methylated amorphous SiO2 with 2.8 × 10¹⁴ Si-CH3/cm² and 1.4 × 10¹⁴ OH/cm² (SiOCH model), TaCl5 adsorbed, in-plane cell area 1.45 nm²; transition-state theory on rev-vdW-DF2//r2SCAN+rVV10 (remark: not checked against measurements; one patch of a glass that a learned potential made; the slab may have a lower form); Ea(molecular desorption, 250 °C) in the Arrhenius rate law 0.69 eV; base-10 logarithm of the rate constant for desorption of the intact molecule in s⁻¹ at 150 °C 9.3; base-10 logarithm of the rate constant for desorption of the intact molecule in s⁻¹ at 250 °C 10.9; base-10 logarithm of the rate constant for desorption of the intact molecule in s⁻¹ at 350 °C 12.0; base-10 logarithm of the rate constant for desorption of the intact molecule in s⁻¹ at 450 °C 12.7